{"formula": "hydroxylated m-ZrO2(001) (7.5 bridging OH nm⁻²)", "case": "reaction O-H* + Ti(OiPr)4 → O-Ti(OiPr)3* + iPrOH (first ligand exchange), 1.07 nm² cell", "xc": "r2SCAN+rVV10", "length of the new Ti-O bond in the product [Å]": 2.11}
{"formula": "amorphous Ta2O5 with 4.7 OH per nm²", "case": "reaction O-H* + Ti(NMe2)4 → O-Ti(NMe2)3* + HNMe2 (first ligand exchange), 1.27 nm² cell", "xc": "r2SCAN+rVV10", "remark": "one patch of a glass that a learned potential made", "length of the new Ti-O bond in the product [Å]": 1.92}
{"formula": "hydroxylated anatase TiO2(001), with 4.7 terminal OH per nm²", "case": "reaction O-H* + TiCl4 → O-TiCl3* + HCl (first ligand exchange), 1.28 nm² cell", "xc": "r2SCAN+rVV10", "remark": "other bonds change too", "length of the new Ti-O bond in the product [Å]": 1.74}